## triclinic CuSnF6 (P-1, #2)
DFT-r2SCAN results
VB1–VB2 splitting in the spin channel of the VBM: 0.80 eV

## trigonal La2Au4ZnBi (P-3m1, #164)
DFT-r2SCAN results
D(E_F): 0.37 per eV per atom